Computed values

HgAs2O6 in P-31m, No. 162
functional: DD-r2SCANH with spin-orbit coupling
calculated bandgap: 3.38 eV

NaGaTe2 in I4/mcm, No. 140
functional: DD-RSH-CAM with spin-orbit coupling
calculated bandgap: 1.13 eV

BaCaTi2O6 in I4mm, No. 107
functional: HSE06
calculated bandgap: 3.55 eV

Sc2SnO5 in Cmc21, No. 36
functional: HSE06
calculated bandgap: 5.16 eV

Sr4SiP4 in P-43n
functional: HSE06
calculated bandgap: 2.00 eV

LaIr2Zn4 in P42/mnm, No. 136
functional: r2SCAN
calculated bandgap: 0.00 eV

CuCo4GaSe8 in F-43m, No. 216
functional: HSE06
calculated bandgap: 0.95 eV

MnP2O6 in C2/c
functional: r2SCAN+U
calculated bandgap: 4.67 eV

CsLuS2 in P63/mmc
functional: HSE06
calculated bandgap: 3.09 eV

In4Se in I4/m, No. 87
functional: HSE06
calculated bandgap: 0.00 eV

Ag2ZnSiSe2S2 in C2
functional: HSE06
calculated bandgap: 1.88 eV

K3SmO3 in Imma
functional: r2SCAN
remark: 4f levels left out
calculated bandgap: 1.68 eV

Ag2CdSnTe2Se2 in Fmm2, No. 42
functional: HSE06
calculated bandgap: 0.41 eV

LiCaNi2Ge2 in P-3m1, No. 164
functional: r2SCAN
calculated bandgap: 0.00 eV

ordered Ga0.5Al0.5Sb in R3m, No. 160
functional: HSE06
calculated bandgap: 1.05 eV

TiVSnC in P63mc, No. 186
functional: r2SCAN
calculated bandgap: 0.00 eV